Simulation summary

N₄Y₅ (R3̄m) | rVV10 (remark: without LO-TO splitting) | top zone-centre optical mode: 498 cm^-1
B₂Ga (P6/mmm), using the AlB₂ cell parameters | DFT (r2SCAN) (remark: without LO-TO splitting) | top zone-centre optical mode: 968 cm^-1
GaIn₄P₂Sb₃ (R3m), +1.6% (0001) biaxial strain | PET-OMat-S (machine-learned potential) (remark: without LO-TO splitting) | top zone-centre optical mode: 289 cm^-1
CFe₂Ga₂Y (P4/mmm) | DFT (PBEsol) (remark: without LO-TO splitting) | top zone-centre optical mode: 554 cm^-1